Calculated properties

InPdLu in P-62m by r2SCAN meta-GGA → magnetic moment per atom 0.00 μB/atom
RuSi4P4 in P1 by r2SCAN meta-GGA → magnetic moment per atom 0.00 μB/atom
NiTa4C in P4/mcc by DFT-LDA → magnetic moment per atom 0.00 μB/atom
Bi2SCl in R-3m by r2SCAN+rVV10 → magnetic moment per atom 0.00 μB/atom
BaMg3SiN4 in I41/a by r2SCAN meta-GGA → magnetic moment per atom 0.00 μB/atom
Ta2Ti2O in C2/m by r2SCAN meta-GGA → magnetic moment per atom 0.00 μB/atom
HfSiTe in P-3m1 by rev-vdW-DF2 → magnetic moment per atom 0.00 μB/atom
AlBa6Si5 in Amm2 by r2SCAN meta-GGA → magnetic moment per atom 0.00 μB/atom
Zr2PdS4 in Pm by vdW-DF3-opt2 → magnetic moment per atom 0.00 μB/atom
rubidium dibromoiodide in P2_1/m by r2SCAN+rVV10 → magnetic moment per atom 0.00 μB/atom
LiLaAg2P2 in P-3m1 by r2SCAN meta-GGA → magnetic moment per atom 0.00 μB/atom
V-phase AlSc2Si2 by r2SCAN+rVV10 → magnetic moment per atom 0.00 μB/atom
GaScAg2F12 in P-1 by r2SCAN+rVV10 → magnetic moment per atom 0.00 μB/atom
Zr3P2Te in R-3m by r2SCAN meta-GGA → magnetic moment per atom 0.00 μB/atom
Ir3Y in R-3m by r2SCAN meta-GGA → magnetic moment per atom 0.00 μB/atom
PdNiH2 in R-3m by r2SCAN meta-GGA → magnetic moment per atom 0.00 μB/atom